Calculated properties

Crystal, Symmetry, Method, Remark, Formation energy per atom [eV atom⁻¹]
TaNbWMo, I4/mmm, DFT (LDA), doubtful: it includes the strain energy of another functional's geometry, -0.10
tetragonal Ga2SnTe, I-42d, PET-MAD-S 1.6 (machine-learned potential), -, -0.16
LiAgPbF6, P312, AM05, -, -1.87
tetragonal Y2Zr2ZnCd3, I4mm, DFT-r2SCAN, -, -0.24
cubic Ba2CrNbO6, Fm-3m, DFT (LDA), not the ground state; doubtful: it includes the strain energy of another functional's geometry, -3.20
full-Heusler ScPd2Sn, -, DFT-r2SCAN, -, -0.90
cubic NiAlP, F-43m, SOGGA11, -, -0.59
orthorhombic Ga3InNAs3, Pmm2, BLYP, doubtful: it includes the strain energy of another functional's geometry, -0.11
cubic LiNbIrGa, F-43m, BEEF-vdW, -, -0.56
monoclinic Rb2AgTlI4, P2/m, r2SCAN+rVV10+SOC, -, -1.22
monoclinic Li2RbPSe3S, Cm, DFT-r2SCAN, -, -1.00
trigonal Al2Ga4As3Sb3, P3m1, DFT (LDA), -, -0.22